Simulation summary

SnC in F-43m, on the lattice of WC by PET-OMAD-S (machine-learned potential) (remark: without LO-TO splitting) -> highest optical phonon frequency at Γ 737 cm⁻¹